## YScInN3 (C2), Pb substituting for In (site 1 of 2), 1 in 6
r2SCAN+rVV10 results
substitutional energy: 2.40 eV

## LaAg2Sn (10-10) (P6_3/mmc, hexagonal), d_slab = 12.4 Å
SOGGA results
electronic density of states near the Fermi level (within about 0.2 eV): 0.614 states/eV per atom

## dizirconium silicide (Zr2Si) (I4/mmm, tetragonal), (100) surface plane, d_slab = 9.7 Å
mTASK results
electronic density of states near the Fermi level (within about 0.2 eV): 0.815 states/eV per atom

## LaScB2O6 (R-3, rhombohedral), substitutional Ba impurity at the La site, substituted fraction x = 1/4
WC results
total magnetic moment per cell: 0.973 μ_B
maximum atom-resolved spin moment: 0.052 μ_B

## MnCoSe2 (P-4m2, tetragonal), atomically thin sheet, 1L
r2SCAN+rVV10 results
total magnetic moment per atom: 1.53 Bohr magnetons per atom

## HfTi4NbN6 (P4mm, tetragonal), neutral Nb on the Ti site (site 1 of 4), 48-atom cell, chemical potentials of the pure elements
PET-OMat-S (machine-learned potential) results
defect formation energy: 1.48 eV

## Sc5PtAu4 (P4/mmm), (110) surface, 4.7 Å film
HSE06 results
calculated band gap E_g: 0.00 eV

## Ba5Sr2 (11-20) (R-3m, rhombohedral), d_slab = 10.2 Å
BEEF-vdW results
calculated band gap E_g: 0.00 eV